Relaxed structures from a DFT study of interstitial H near the interface of amorphous SiO2 on monolayer MoS2

They can include metastable forms and reference structures, such as a clean host or a free molecule. Learned potentials proposed many of the starting structures, and made any amorphous part.

A periodic cell (H9Mo16O86S32Si41, charge -1), relaxed in HSE06+D3(BJ):
184
Lattice="12.6898 0 0 0 10.9897 0 0 0 22.2049" pbc="T T T"
H 9.229 0.773 0.393
S 10.189 0.224 1.241
S 3.995 0.136 1.543
S 7.146 0.142 1.5
S 2.433 2.877 1.545
S 5.589 2.89 1.519
S 8.753 2.908 1.49
S 11.992 2.875 1.513
S 0.854 5.634 1.549
S 4.012 5.628 1.54
S 7.187 5.629 1.522
S 10.389 5.63 1.529
S 5.594 8.378 1.528
S 8.803 8.362 1.511
S 0.814 0.096 1.589
S 2.429 8.378 1.599
S 11.961 8.419 1.598
Mo 10.343 1.949 2.973
Mo 7.184 1.973 3.039
Mo 8.785 4.714 3.048
Mo 7.204 7.468 3.043
Mo 8.77 10.231 2.987
Mo 0.866 1.945 3.084
Mo 4.026 1.97 3.074
Mo 2.44 4.706 3.085
Mo 5.607 4.713 3.064
Mo 11.954 4.7 3.064
Mo 0.845 7.439 3.116
Mo 4.03 7.449 3.084
Mo 10.378 7.451 3.076
Mo 2.445 10.218 3.118
Mo 5.598 10.216 3.064
Mo 12.015 10.174 3.23
S 10.337 0.144 4.538
S 7.213 0.138 4.57
S 4.045 0.153 4.623
S 2.443 2.876 4.618
S 5.622 2.884 4.601
S 8.796 2.863 4.559
S 11.929 2.853 4.562
S 0.841 5.592 4.628
S 4.033 5.618 4.617
S 7.208 5.636 4.585
S 10.361 5.608 4.594
S 2.449 8.363 4.635
S 5.633 8.373 4.585
S 8.779 8.398 4.564
S 0.902 0.159 4.685
S 11.947 8.309 4.679
H 10.824 1.104 6.447
H 4.908 8.898 6.65
H 11.666 6.622 7.013
O 11.011 1.274 7.376
O 4.569 9.429 7.379
O 10.949 3.967 7.694
O 11.045 6.636 7.746
H 10.158 8.183 7.67
O 9.594 8.972 7.667
O 0.596 2.709 7.891
O 7.149 9.821 7.982
Si 11.653 2.559 8.057
Si 5.613 10.06 8.421
O 5.239 0.63 8.633
Si 10.835 5.283 8.624
Si 8.375 9.036 8.697
O 3.08 2.146 8.833
Si 1.524 2.331 9.171
O 7.915 7.56 9.194
O 9.351 5.361 9.253
Si 4.53 1.793 9.472
O 5.498 3.075 9.459
O 6.636 5.332 9.508
O 11.421 2.288 9.664
O 11.998 5.183 9.743
O 0.924 0.92 9.761
Si 8.022 6.098 9.82
O 5.492 9.344 9.863
O 8.754 9.827 10.054
O 1.305 3.479 10.316
Si 5.541 4.448 10.291
O 4.061 5.074 10.276
O 1.671 6.057 10.441
O 11.201 10.756 10.431
Si 12.143 1.074 10.45
Si 0.583 4.881 10.671
O 3.758 7.584 10.71
O 4.366 1.459 11.05
Si 3.157 6.151 11.048
Si 9.687 10.686 11.003
O 9.093 1.212 11.121
Si 4.542 8.915 11.062
O 3.429 10.053 11.348
O 8.105 6.027 11.44
O 5.865 4.308 11.881
O 12.454 1.45 12.001
O 10.553 5.944 12.005
Si 3.731 0.449 12.123
O 9.152 3.626 12.207
O 0.186 4.981 12.259
O 6.994 2.105 12.444
Si 8.614 2.108 12.376
Si 9.147 5.247 12.38
O 5.489 8.732 12.37
O 0.738 10.04 12.523
O 9.69 10.05 12.505
O 2.367 1.095 12.683
O 3.121 5.921 12.662
O 12.504 7.587 12.762
Si 0.835 0.634 12.884
Si 11.884 6.101 12.894
Si 6.073 3.264 13.083
O 4.782 0.069 13.302
Si 0.684 8.737 13.468
Si 5.786 9.809 13.543
O 7.304 10.315 13.559
O 9.094 1.291 13.711
O 4.679 2.751 13.73
O 2.189 8.168 13.702
Si 8.866 10.662 13.765
O 8.888 5.556 13.934
Si 2.776 6.694 14.037
O 6.886 3.885 14.349
O 0.434 0.846 14.425
O 11.428 5.941 14.444
O 1.624 5.956 14.929
O 4.145 6.812 14.905
O 0.064 9.249 14.888
O 5.507 9.096 14.953
Si 9.932 6.002 15.075
O 9.39 10.036 15.143
Si 4.092 2.815 15.241
O 2.836 3.79 15.249
O 9.372 7.441 15.536
Si 0.295 10.704 15.568
O 3.619 1.368 15.763
Si 4.819 7.941 15.837
Si 6.788 3.652 15.948
Si 1.829 4.773 16.018
O 5.219 3.406 16.251
O 9.949 4.97 16.314
Si 9.274 8.876 16.255
O 7.617 2.328 16.409
O 1.672 10.676 16.401
O 11.803 0.192 16.512
O 0.534 3.899 16.494
O 3.67 8.638 16.733
O 7.398 4.886 16.806
O 5.948 7.373 16.868
Si 2.7 0.793 16.957
O 7.876 9.106 17.068
O 10.536 8.915 17.241
O 2.47 5.383 17.377
Si 8.874 4.881 17.52
O 9.635 1.096 17.561
O 1.896 1.984 17.686
Si 8.39 2.07 17.821
Si 11.182 0.802 17.86
Si 0.637 2.997 17.863
Si 6.693 8.375 17.926
O 3.645 0.028 18.011
Si 3.866 9.418 18.14
O 11.994 2.163 18.21
O 8.981 3.494 18.336
O 9.187 6.113 18.48
O 5.464 9.289 18.516
O 12.684 8.505 18.716
Si 11.163 9.063 18.722
H 6.824 0.758 18.783
O 7.391 1.51 18.956
Si 2.12 5.211 18.968
O 11.254 10.666 19.029
O 1.014 4.011 19.064
O 2.739 8.832 19.126
O 7.428 7.784 19.233
O 1.515 6.569 19.547
Si 8.894 7.195 19.648
Si 1.321 8.168 19.606
O 10.115 8.274 19.681
H 3.816 4.001 19.806
O 3.449 4.883 19.82
O 8.843 6.529 21.097
O 0.955 8.716 21.062
H 8.033 6.201 21.496
H 1.577 8.626 21.795

A periodic cell (H17Mo32O172S64Si82, charge +1), relaxed in HSE06+D3(BJ):
367
Lattice="12.6898 10.9897 0 -12.6898 10.9897 0 0 0 22.2049" pbc="T T T"
S -0.839 2.835 1.505
S 2.329 2.839 1.503
S -5.595 5.573 1.515
S -2.416 5.579 1.515
S 0.748 5.587 1.509
S 3.918 5.576 1.504
S -7.182 8.327 1.51
S -4.003 8.333 1.509
S -0.845 8.325 1.516
S 2.341 8.331 1.538
S 5.512 8.332 1.506
S 8.689 8.341 1.514
S -11.947 11.076 1.512
S -8.775 11.078 1.503
S -5.599 11.076 1.502
S -2.422 11.071 1.503
S 0.746 11.079 1.511
S 3.918 11.083 1.505
S 7.093 11.081 1.508
S 10.267 11.072 1.509
S -7.178 13.823 1.5
S -4.003 13.82 1.503
S -0.833 13.827 1.505
S 2.334 13.833 1.508
S 5.512 13.827 1.509
S 8.684 13.821 1.509
S -5.592 16.566 1.51
S -2.411 16.571 1.515
S 0.753 16.578 1.515
S 3.92 16.569 1.514
S -0.844 19.316 1.521
S 2.342 19.318 1.545
Mo 0.749 1.92 3.043
Mo -4.003 4.66 3.048
Mo -0.836 4.668 3.044
Mo 2.333 4.666 3.046
Mo -5.586 7.412 3.039
Mo 3.927 7.406 3.043
Mo 7.104 7.413 3.037
Mo -7.186 10.167 3.041
Mo -4.014 10.157 3.04
Mo -0.838 10.159 3.047
Mo 5.504 10.168 3.042
Mo 8.675 10.16 3.047
Mo -8.769 12.913 3.033
Mo -5.593 12.908 3.039
Mo -2.421 12.905 3.041
Mo 0.752 12.91 3.044
Mo 3.922 12.914 3.04
Mo 7.096 12.909 3.047
Mo 10.267 12.906 3.046
Mo -4.002 15.649 3.042
Mo -7.183 15.651 3.039
Mo -0.834 15.659 3.046
Mo 5.506 15.654 3.05
Mo -2.427 7.411 3.05
Mo 0.743 7.412 3.053
Mo -10.356 10.173 3.053
Mo 2.335 10.173 3.051
Mo 2.336 15.658 3.054
Mo -2.427 18.402 3.053
Mo 0.743 18.402 3.059
Mo 3.927 18.395 3.053
Mo -0.84 21.15 3.052
S -0.832 2.842 4.566
S 2.337 2.833 4.579
S -5.589 5.581 4.581
S -2.424 5.577 4.583
S 0.746 5.58 4.589
S 3.925 5.576 4.58
S -7.169 8.325 4.564
S -4.013 8.329 4.582
S -0.841 8.329 4.589
S 2.34 8.332 4.583
S 5.517 8.322 4.56
S 8.674 8.328 4.585
S -11.944 11.085 4.59
S -8.77 11.097 4.574
S -5.599 11.079 4.579
S -2.436 11.068 4.566
S 0.747 11.082 4.588
S 3.92 11.094 4.576
S 7.089 11.079 4.585
S 10.254 11.07 4.574
S -7.181 13.822 4.576
S -4.005 13.818 4.581
S -0.833 13.83 4.564
S 2.337 13.822 4.585
S 5.508 13.822 4.585
S 8.685 13.82 4.588
S -5.591 16.567 4.574
S -2.426 16.565 4.583
S 0.745 16.57 4.594
S 3.925 16.567 4.592
S -0.843 19.319 4.594
S 2.338 19.324 4.589
H 4.884 8.934 6.686
H -7.837 8.956 6.673
O -1.517 1.37 7.093
O -1.504 12.344 7.074
O -8.083 9.686 7.249
H -0.831 17.674 7.239
H -0.832 6.693 7.253
O 4.629 9.662 7.257
H -1.921 11.556 7.427
H 10.799 11.552 7.449
O -1.689 3.953 7.68
H -2.476 8.316 7.708
O -3.017 9.12 7.745
O 9.687 9.123 7.743
O -1.7 14.934 7.662
H -2.466 19.306 7.701
O -1.625 6.631 7.789
O -1.622 17.613 7.777
O 0.66 2.714 7.915
O 0.651 13.708 7.908
Si -0.97 2.552 8.037
O -5.518 9.831 7.997
O 7.191 9.847 8.01
Si -0.979 13.534 8.018
Si -7.06 10.091 8.421
Si 5.645 10.094 8.426
Si -1.834 5.253 8.64
Si -1.84 16.233 8.621
Si -4.293 9.065 8.73
Si 8.416 9.073 8.735
O -7.366 11.63 8.793
O 5.316 11.634 8.777
O -9.567 13.104 8.893
O 3.107 13.097 8.882
O -4.678 7.55 9.131
O 8.022 7.556 9.128
Si 1.564 2.304 9.207
O -3.328 5.314 9.239
Si 1.55 13.287 9.199
O -3.338 16.295 9.214
O -6.032 5.369 9.514
Si 4.566 12.819 9.547
O -7.169 14.121 9.479
O 5.49 14.127 9.472
O -6.05 16.378 9.504
O -1.278 2.211 9.61
Si -8.11 12.823 9.558
O -1.298 13.187 9.588
O -7.273 9.18 9.734
O 5.441 9.196 9.75
O 0.916 11.866 9.732
O -0.692 16.091 9.75
O 0.933 0.887 9.754
O -0.677 5.118 9.758
Si -4.629 6.101 9.806
Si -4.633 17.09 9.784
O -3.987 9.834 10.117
O 8.736 9.827 10.124
O 4.091 5.144 10.298
Si -7.128 15.494 10.315
Si 5.554 15.497 10.312
O 4.099 16.177 10.275
O 1.318 3.432 10.362
O 1.667 6.019 10.448
O -1.516 10.718 10.402
O 11.193 10.737 10.435
Si -0.553 12.014 10.423
O 1.3 14.408 10.363
O 1.661 16.997 10.424
Si -0.532 1.043 10.453
Si 0.594 4.839 10.701
Si 0.586 15.823 10.689
O 3.659 7.637 10.825
O 3.605 18.66 10.828
Si 4.536 8.939 11.037
Si -8.173 8.951 11.029
Si -3.011 10.683 11.039
Si 3.135 6.161 11.09
Si 9.689 10.699 11.051
O -3.577 12.211 11.149
O 9.109 12.22 11.14
O 4.402 12.558 11.136
Si 3.124 17.166 11.074
O -8.267 12.581 11.153
O -9.187 10.183 11.275
O 3.497 10.151 11.277
O -4.551 6.071 11.425
O -4.546 17.031 11.403
O -6.799 15.345 11.91
O 5.856 15.337 11.906
O -0.224 1.443 11.993
O -2.113 5.959 11.996
O -0.25 12.402 11.967
O -2.11 16.977 11.974
Si 3.752 11.49 12.146
O -3.532 3.662 12.195
Si -8.923 11.51 12.158
O -3.489 14.638 12.215
O 0.189 4.949 12.283
O -7.164 8.807 12.294
O 5.536 8.806 12.309
O 0.182 15.965 12.273
Si -3.506 16.262 12.348
Si -3.526 5.282 12.377
Si -4.041 13.124 12.398
O 6.999 13.135 12.444
Si 8.618 13.139 12.379
O 0.781 10.023 12.508
O -2.977 10.063 12.542
O -5.659 13.149 12.491
O 0.81 21.051 12.518
O 9.708 10.088 12.558
O 3.087 5.875 12.693
O -0.142 7.567 12.729
O -10.304 12.132 12.705
O 2.36 12.101 12.679
O 3.077 16.875 12.677
O -0.12 18.604 12.689
Si -0.786 6.097 12.893
Si -11.829 11.644 12.892
Si 0.838 11.61 12.859
Si -0.774 17.142 12.855
Si -6.596 14.302 13.112
Si 6.075 14.284 13.102
O -7.907 11.071 13.344
O 4.759 11.066 13.344
Si 0.709 8.718 13.451
Si -6.887 9.822 13.524
Si 5.8 9.836 13.531
Si 0.725 19.742 13.451
O -5.374 10.355 13.567
O 7.307 10.376 13.571
O 2.207 8.15 13.728
O -3.565 12.305 13.735
O 9.099 12.341 13.724
O 2.214 19.152 13.729
Si -3.813 10.686 13.79
Si 8.864 10.728 13.794
O -7.969 13.775 13.794
O 4.695 13.751 13.776
O -3.786 5.598 13.93
O -3.782 16.594 13.9
Si 2.78 6.669 14.064
Si 2.774 17.665 14.051
O 0.431 0.852 14.427
O -1.244 5.971 14.444
O 0.407 11.825 14.394
O -5.777 14.931 14.395
O 6.898 14.902 14.365
O -1.25 17.067 14.412
O 4.174 6.781 14.893
O -7.152 9.042 14.899
O 5.541 9.063 14.913
O 0.047 9.234 14.856
O 4.156 17.757 14.9
O 0.061 20.242 14.857
O 1.646 5.95 14.991
O 1.616 16.938 14.951
Si -2.749 17.122 15.006
Si -2.738 6.026 15.075
O -3.301 10.074 15.179
O 9.378 10.122 15.184
Si -8.559 13.79 15.307
Si 4.116 13.821 15.289
O 2.832 14.764 15.29
O 2.941 3.844 15.378
Si 0.324 10.68 15.525
O -3.391 18.506 15.506
O -3.29 7.463 15.558
Si 0.294 21.688 15.56
Si -7.847 7.912 15.807
Si 4.848 7.922 15.804
O -9.074 12.35 15.79
O 3.65 12.387 15.858
Si -5.853 14.593 15.962
Si 6.811 14.665 15.964
Si 1.815 15.751 16.03
Si 1.866 4.791 16.1
O -2.714 4.986 16.307
Si -3.422 8.893 16.272
Si 9.238 8.944 16.262
O 1.726 10.626 16.307
O -4.947 13.273 16.341
O -7.378 14.275 16.331
O 5.239 14.438 16.285
O -2.692 16.097 16.272
O -11.018 10.656 16.391
O 7.631 13.332 16.417
O 0.584 3.887 16.541
O -0.805 11.191 16.53
O 11.804 11.154 16.519
O 0.509 14.864 16.489
O -8.997 8.625 16.69
O 3.705 8.621 16.705
O -5.257 4.899 16.828
O -6.722 7.355 16.847
O 5.985 7.352 16.834
Si 2.687 11.735 16.967
Si -9.996 11.753 16.977
O -5.218 15.732 16.955
O -4.824 9.117 17.075
O 7.845 9.161 17.082
O -2.166 8.972 17.272
O -2.194 19.88 17.252
O 2.427 16.344 17.41
Si -3.773 4.88 17.523
O 2.459 5.431 17.471
Si -3.712 15.936 17.477
O -3.042 11.917 17.643
O 9.637 12.065 17.574
O 1.895 1.94 17.727
O 1.754 12.847 17.697
Si -4.241 12.937 17.733
Si 8.409 13.065 17.825
Si 0.593 13.959 17.849
Si 0.655 2.972 17.904
Si -5.999 8.354 17.922
Si 6.689 8.362 17.91
Si -1.453 11.703 17.882
Si 11.189 11.779 17.864
O -9.052 10.968 18.02
Si -8.828 9.366 18.119
Si 3.857 9.357 18.137
O 3.588 10.954 18.05
O -3.329 14.384 18.133
O -0.692 2.146 18.223
O -0.85 13.217 18.186
O -3.661 3.49 18.331
H -2.366 14.174 18.265
O -3.448 6.098 18.503
O -7.245 9.224 18.531
O 5.45 9.226 18.54
O -3.425 16.963 18.63
O -0.004 8.402 18.685
Si -1.499 9.016 18.738
O -0.022 19.448 18.676
Si -1.527 20.039 18.713
H 6.829 11.784 18.791
H -6.152 12.491 18.856
Si 2.112 5.188 19.047
O 11.262 10.643 19.03
O 7.402 12.53 18.967
O -5.223 12.701 18.963
Si 2.069 16.166 18.994
O 1.014 3.982 19.116
O -9.965 8.742 19.078
O 2.74 8.709 19.099
O -1.309 10.624 19.068
O 0.958 14.955 19.063
O 7.465 7.705 19.164
O -5.243 7.755 19.215
Si 1.309 8.111 19.612
H 3.931 15.079 19.625
O 1.443 17.507 19.593
Si 1.298 19.117 19.576
O 1.474 6.509 19.708
Si -3.78 7.183 19.65
O -2.559 8.267 19.708
Si -3.779 18.172 19.683
O -2.557 19.233 19.692
O 3.498 4.795 19.779
O 3.385 15.828 19.86
H 3.533 4.831 20.736
O 0.929 8.792 21.015
O 0.935 19.72 21.017
O -3.862 6.549 21.119
O -3.893 17.572 21.159
H -4.667 6.119 21.415
H -4.719 17.221 21.498
H 1.553 8.73 21.747
H 1.576 19.642 21.732

A periodic cell (H17Mo32O172S64Si82, net moment 1 μB), relaxed in HSE06+D3(BJ):
367
Lattice="12.6898 10.9897 0 -12.6898 10.9897 0 0 0 22.2049" pbc="T T T"
H -3.319 11.608 0.385
S -2.473 11.121 1.353
S -0.768 2.818 1.538
S 2.395 2.827 1.545
S -5.531 5.549 1.533
S -2.346 5.558 1.539
S -7.126 8.309 1.526
S -3.937 8.297 1.515
S 8.746 8.322 1.539
S -11.881 11.063 1.543
S -8.722 11.067 1.534
S -5.574 11.068 1.515
S 3.986 11.059 1.55
S 7.155 11.06 1.54
S 10.332 11.055 1.535
S -7.128 13.817 1.535
S -3.968 13.834 1.515
S -0.751 13.817 1.508
S 2.406 13.811 1.534
S 5.577 13.805 1.538
S 8.75 13.8 1.534
S 3.986 16.55 1.534
S -5.543 16.558 1.544
S -2.357 16.563 1.527
S 0.821 16.565 1.529
S -0.781 19.302 1.543
S 0.823 5.57 1.555
S 3.981 5.566 1.556
S -0.761 8.314 1.577
S 2.408 8.312 1.6
S 5.568 8.314 1.553
S 0.818 11.043 1.568
S 2.405 19.304 1.567
Mo -5.524 7.394 3.05
Mo -3.97 10.143 3.014
Mo -2.369 12.904 3.014
Mo 0.814 1.901 3.08
Mo -3.938 4.64 3.069
Mo -0.768 4.649 3.079
Mo 2.401 4.646 3.096
Mo -2.366 7.393 3.071
Mo 0.813 7.381 3.113
Mo 3.995 7.387 3.102
Mo 7.168 7.398 3.075
Mo -7.132 10.148 3.063
Mo 8.742 10.142 3.074
Mo -10.295 10.154 3.084
Mo 2.415 10.159 3.11
Mo 5.575 10.152 3.087
Mo -8.707 12.895 3.073
Mo -5.538 12.896 3.061
Mo 0.816 12.896 3.065
Mo 3.991 12.897 3.075
Mo 7.164 12.892 3.076
Mo 10.333 12.887 3.074
Mo -7.121 15.637 3.085
Mo -3.944 15.642 3.064
Mo -0.772 15.644 3.052
Mo 2.401 15.642 3.073
Mo 5.571 15.636 3.072
Mo -2.363 18.386 3.073
Mo 0.807 18.385 3.078
Mo 3.99 18.376 3.074
Mo -0.775 21.132 3.078
Mo -0.712 10.111 3.161
S -2.378 11.058 4.534
S -0.771 2.822 4.599
S 2.402 2.808 4.623
S 0.81 5.546 4.64
S -5.524 5.568 4.599
S -2.366 5.561 4.606
S 3.992 5.554 4.635
S -7.103 8.305 4.584
S -3.955 8.326 4.581
S 2.409 8.312 4.641
S 5.592 8.309 4.61
S 8.746 8.311 4.613
S -11.882 11.062 4.622
S -8.705 11.072 4.607
S -5.526 11.055 4.587
S 4.002 11.086 4.626
S 7.165 11.066 4.618
S 10.321 11.051 4.599
S -7.113 13.8 4.614
S -3.931 13.798 4.588
S -0.784 13.813 4.562
S 2.398 13.812 4.609
S 5.577 13.811 4.614
S 8.752 13.805 4.614
S -2.357 16.547 4.598
S 0.804 16.55 4.608
S 3.988 16.55 4.613
S -5.52 16.551 4.612
S -0.778 19.299 4.616
S 2.4 19.3 4.613
S -0.78 8.274 4.66
S 0.844 11.089 4.659
H -7.797 8.86 6.73
H 4.878 8.849 6.754
O -1.56 1.388 7.107
O -1.535 12.373 7.079
H -0.864 6.708 7.222
O -8.085 9.574 7.305
O 4.595 9.564 7.33
H -0.837 17.699 7.254
H -1.933 11.576 7.434
H 10.78 11.563 7.472
O -1.706 3.973 7.678
H -2.483 8.31 7.707
O -3.026 9.114 7.738
O 9.665 9.111 7.74
O -1.707 14.958 7.673
H -2.487 19.295 7.706
O -1.639 6.65 7.784
O -1.633 17.634 7.786
O 0.634 2.73 7.91
O 0.637 13.724 7.906
Si -0.996 2.57 8.039
O -5.515 9.844 7.997
O 7.172 9.84 7.996
Si -0.992 13.554 8.025
Si -7.057 10.091 8.431
Si 5.632 10.092 8.44
Si -1.845 5.273 8.637
Si -1.846 16.256 8.636
Si -4.294 9.072 8.733
Si 8.395 9.072 8.733
O -7.41 11.641 8.706
O 5.281 11.645 8.705
O -9.594 13.126 8.867
O 3.096 13.129 8.865
O -4.695 7.561 9.141
O 7.995 7.561 9.144
Si 1.541 2.326 9.201
O -3.341 5.328 9.232
Si 1.541 13.314 9.197
O -3.344 16.315 9.224
O -6.051 5.381 9.5
Si -8.135 12.817 9.517
Si 4.554 12.819 9.517
O -7.189 14.112 9.457
O 5.5 14.114 9.46
O -6.052 16.369 9.499
O -1.297 2.233 9.614
O -1.302 13.208 9.596
O 0.914 0.907 9.748
O 0.914 11.894 9.739
O -0.688 5.143 9.755
Si -4.645 6.107 9.805
O -7.215 9.27 9.807
O 5.488 9.287 9.828
O -0.694 16.122 9.758
Si -4.646 17.095 9.803
O -3.97 9.839 10.114
O 8.72 9.844 10.11
O 4.075 5.135 10.271
Si -7.142 15.485 10.296
Si 5.547 15.488 10.296
O 4.074 16.129 10.27
Si -0.552 1.058 10.448
O 1.299 3.455 10.355
O 1.664 6.041 10.437
O -1.509 10.738 10.412
O 11.179 10.747 10.415
Si -0.553 12.04 10.437
O 1.295 14.439 10.356
O 1.659 17.024 10.438
Si 0.585 4.867 10.698
O 3.689 7.638 10.733
Si 0.58 15.85 10.701
O 3.675 18.629 10.741
Si -8.165 8.942 11.046
Si -3.007 10.696 11.044
Si 9.679 10.701 11.043
Si 3.143 6.179 11.056
Si 4.528 8.944 11.055
O -3.579 12.219 11.141
O 9.107 12.224 11.141
O -8.294 12.527 11.1
O 4.391 12.524 11.099
Si 3.137 17.167 11.058
O -9.226 10.133 11.297
O 3.46 10.129 11.303
O -4.56 6.055 11.422
O -4.559 17.04 11.419
O -6.818 15.335 11.883
O 5.87 15.341 11.883
O -0.247 1.449 11.989
O -2.122 5.968 12.001
O -0.251 12.438 11.977
O -2.123 16.958 12.003
Si -8.947 11.485 12.138
Si 3.737 11.486 12.139
O -3.526 3.654 12.208
O -3.524 14.64 12.205
O 0.186 4.986 12.28
O -7.202 8.77 12.342
O 0.183 15.972 12.284
Si -3.529 5.275 12.379
O 5.479 8.768 12.357
O -5.69 13.131 12.44
Si -4.071 13.127 12.388
O 6.996 13.136 12.439
Si 8.616 13.13 12.389
Si -3.53 16.262 12.378
O -2.981 10.076 12.545
O 0.748 10.057 12.514
O 9.701 10.079 12.543
O 0.75 21.045 12.518
O 3.114 5.934 12.665
O -10.328 12.113 12.675
O 2.356 12.115 12.675
O 3.108 16.919 12.666
O -0.165 7.601 12.752
O -0.165 18.588 12.759
Si -0.797 6.124 12.903
Si -11.854 11.638 12.883
Si 0.828 11.64 12.877
Si -0.799 17.112 12.907
Si -6.615 14.286 13.086
Si 6.075 14.293 13.085
O -7.92 11.07 13.322
O 4.764 11.076 13.325
Si 0.695 8.756 13.465
Si -6.903 9.825 13.537
Si 5.778 9.83 13.547
O -5.388 10.343 13.546
Si 0.696 19.744 13.469
O 7.295 10.346 13.551
O 2.202 8.192 13.7
O -3.604 12.312 13.728
O 9.082 12.314 13.728
O -8.008 13.767 13.733
O 4.682 13.776 13.735
O 2.203 19.18 13.704
Si -3.832 10.695 13.79
Si 8.851 10.696 13.79
O -3.798 5.593 13.928
O -3.803 16.576 13.927
Si 2.774 6.713 14.039
Si 2.772 17.699 14.041
O 0.425 0.865 14.418
O -1.264 5.983 14.45
O 0.41 11.856 14.411
O -5.803 14.902 14.354
O 6.891 14.91 14.35
O -1.27 16.97 14.453
O 1.612 5.98 14.922
O 4.142 6.821 14.908
O -7.164 9.085 14.935
O 5.514 9.098 14.948
O 0.068 9.269 14.881
O 1.61 16.969 14.925
O 4.141 17.806 14.909
O 0.068 20.259 14.884
Si -2.761 6.04 15.076
Si -2.769 17.026 15.077
O 2.836 3.821 15.249
O -3.324 10.076 15.174
O 9.362 10.073 15.171
Si -8.6 13.832 15.244
Si 4.097 13.841 15.248
O 2.837 14.811 15.256
O -3.332 7.474 15.537
O -3.343 18.46 15.535
Si 0.295 10.725 15.561
Si 0.288 21.715 15.567
Si -7.87 7.951 15.831
Si 4.816 7.953 15.837
O -9.075 12.385 15.764
O 3.633 12.392 15.771
Si 6.793 14.676 15.949
Si 1.817 4.797 16.012
Si -5.905 14.666 15.952
Si 1.818 15.788 16.017
O -2.739 5.008 16.315
Si -3.436 8.902 16.27
Si 9.25 8.9 16.267
O -7.475 14.422 16.257
O 5.223 14.437 16.257
O -2.75 15.995 16.317
O -11.027 10.707 16.404
O 1.682 10.707 16.377
O -5.078 13.34 16.412
O 7.622 13.352 16.408
O 0.528 3.917 16.487
O -0.879 11.187 16.523
O 11.789 11.194 16.506
O 0.529 14.908 16.494
O -9.018 8.67 16.713
O 3.665 8.658 16.726
O -5.287 4.918 16.812
O -5.297 15.896 16.819
O -6.755 7.385 16.877
O 5.936 7.385 16.877
Si -9.995 11.811 16.958
Si 2.704 11.81 16.953
O -4.832 9.125 17.085
O 7.856 9.127 17.086
O -2.175 8.933 17.259
O -2.175 19.916 17.25
O 2.45 5.42 17.371
O 2.452 16.413 17.374
Si -3.81 4.908 17.522
Si -3.818 15.891 17.525
O -3.051 12.107 17.554
O 9.628 12.104 17.572
O 1.899 2.014 17.691
O 1.897 12.996 17.686
Si -4.296 13.079 17.817
Si 8.39 13.09 17.822
Si 0.632 3.02 17.859
Si -6.015 8.388 17.936
Si 6.675 8.389 17.937
Si -1.505 11.812 17.86
Si 11.178 11.81 17.857
Si 0.637 14.008 17.863
O -9.053 11.037 18.011
O 3.636 11.034 18.012
Si -8.835 9.437 18.127
Si 3.853 9.434 18.135
O -0.697 2.178 18.207
O -0.694 13.171 18.216
O -3.701 3.522 18.337
O -3.705 14.501 18.337
O -3.499 6.134 18.495
O -7.245 9.298 18.528
O 5.444 9.295 18.532
O -3.507 17.112 18.504
O -0.028 8.519 18.734
Si -1.544 9.089 18.734
O -0.026 19.495 18.718
Si -1.54 20.071 18.724
H -5.889 11.792 18.756
H 6.81 11.794 18.774
Si 2.106 5.239 18.959
O -1.446 10.692 19.04
O 11.256 10.683 19.028
O -5.289 12.51 18.957
O 7.38 12.542 18.955
Si 2.114 16.228 18.963
O 0.998 4.042 19.058
O -9.968 8.84 19.106
O 2.72 8.847 19.119
O 1.012 15.026 19.064
O -5.276 7.793 19.242
O 7.415 7.794 19.241
H 3.958 4.139 19.559
O 1.5 6.584 19.574
Si 1.308 8.184 19.605
H 3.973 15.136 19.558
O 1.504 17.571 19.581
Si 1.309 19.171 19.594
Si -3.803 7.221 19.651
O -2.592 8.31 19.707
Si -3.803 18.21 19.652
O -2.585 19.289 19.698
O 3.445 4.909 19.801
O 3.456 15.903 19.801
O -3.864 6.571 21.116
O 0.959 8.739 21.072
O -3.869 17.568 21.122
O 0.958 19.74 21.055
H -4.649 6.098 21.398
H -4.669 17.128 21.413
H 1.619 19.657 21.749
H 1.618 8.649 21.768
